Ba2 N3 V1 [Cmce, no. 64] by DFT-r2SCAN => pressure coefficient of the band gap dE_g/dP 28.0 meV/GPa, calculated band-gap deformation potential dE_g/d ln V -2.25 eV, calculated V(∂Eg^dir/∂V) -2.25 eV, bulk modulus (K) 80.3 GPa
CrTiO4(SO4) [P1] by DFT-r2SCAN => pressure coefficient of the band gap dE_g/dP 44.8 meV/GPa, calculated band-gap deformation potential dE_g/d ln V -1.52 eV, calculated V(∂Eg^dir/∂V) -1.48 eV, bulk modulus (K) 33.9 GPa
potassium tetrafluorocobaltate(II) [C2/m, no. 12] by r2SCAN+U => pressure coefficient of the band gap dE_g/dP -12.9 meV/GPa, calculated band-gap deformation potential dE_g/d ln V 0.69 eV, calculated V(∂Eg^dir/∂V) 0.66 eV, volume scaling exponent of the magnetic moment 0.04, bulk modulus (K) 53.3 GPa
MnHfF6 [Fm-3m] by r2SCAN+U => pressure coefficient of the band gap dE_g/dP -93.1 meV/GPa, calculated band-gap deformation potential dE_g/d ln V 7.28 eV, calculated V(∂Eg^dir/∂V) 7.10 eV, volume scaling exponent of the magnetic moment 0.02, bulk modulus (K) 78.2 GPa
As2 O7 V1 [P21, no. 4] by r2SCAN+U => pressure coefficient of the band gap dE_g/dP 11.8 meV/GPa, calculated band-gap deformation potential dE_g/d ln V -0.53 eV, calculated V(∂Eg^dir/∂V) -0.57 eV, volume scaling exponent of the magnetic moment 0.16, bulk modulus (K) 44.7 GPa
Ac1 Rb1 S4 Sn1 [P21/m, no. 11] by r2SCAN+rVV10 => pressure coefficient of the band gap dE_g/dP -65.7 meV/GPa, calculated band-gap deformation potential dE_g/d ln V 1.46 eV, calculated V(∂Eg^dir/∂V) 0.69 eV, bulk modulus (K) 22.2 GPa
Ca1 Cu2 Se4 Si1 [I-42m, no. 121] by DFT-r2SCAN => pressure coefficient of the band gap dE_g/dP 79.9 meV/GPa, calculated band-gap deformation potential dE_g/d ln V -3.84 eV, calculated V(∂Eg^dir/∂V) -4.39 eV, bulk modulus (K) 48.0 GPa
F3 N2 Pd1 [C2/m, no. 12] by r2SCAN+rVV10 => pressure coefficient of the band gap dE_g/dP -36.2 meV/GPa, calculated band-gap deformation potential dE_g/d ln V 0.63 eV, calculated V(∂Eg^dir/∂V) 0.75 eV, volume scaling exponent of the magnetic moment 0.40, bulk modulus (K) 17.4 GPa